DFT results

Compound	Space group	System	Theory	Result
LuTaO4	I-4m2	-	HSE	theoretical lowest direct band-gap energy E_dir 4.579 eV
InNbO4	P2/c	+1.5% shear strain between [100] and [010]	HSE	theoretical lowest direct band-gap energy E_dir 5.033 eV; strain-induced change in total energy 0.475 meV atom⁻¹; shear stress 0.853 GPa
Cd2Sn3O8	C2/m	-	r2SCAN0	theoretical lowest direct band-gap energy E_dir 4.183 eV
Li2O	Fm-3m	-	HSE	theoretical lowest direct band-gap energy E_dir 7.058 eV